{"formula": "SnO2 (P42/mnm) doped on the O site at an atomic ratio H/(H+O) of 2.08% (1.1×10²¹ cm⁻³)", "case": "periodic array of neutral dopants, at the undoped r2SCAN lattice, site symmetry mm2", "xc": "DFT (r2SCAN)", "remark": "not checked against measurements", "⟨d_NN⟩ around H [Å]": 2.132, "min. NN distance of H [Å]": 2.109, "max. H NN distance [Å]": 2.143, "off-site displacement of the hydrogen atom [Å]": 0.01, "average nearest-neighbor distance of the replaced atom in the undoped crystal [Å]": 2.064}